First-principles data

formula, symmetry, system, method, remark, HSE06 valence band offset (hole barrier) from GaAs [eV]
Ca₂HfGeO₆ (001) surface, P2₁/c, against: GaAs, "band alignment (HSE06, as a correction to r²SCAN)", from the mean of two faces 1.8 eV apart; about 1.4 eV more on a face of like energy, 1.15